With LAK on r2SCAN geometries, we obtain for a Ga atom (bonded to 4 O; to 5 O without the defect; 2.78 Å from the defect) at interstitial H (charge -1; as a hydroxyl; nearest metals Ga at 2.6 Å, Ga at 2.6 Å, Ga at 2.8 Å, Ga at 2.9 Å and Ga at 3.1 Å) in Ga2O3 (amorphous) (remark: such values missed their lab check; a learned potential made the glass; metals trap two of the electrons, and in HSE06 such forms are almost never as stable as charge +1; includes a lasting rearrangement of the glass) a quadrupole coupling C_Q of ⁷¹Ga of 26.1 MHz.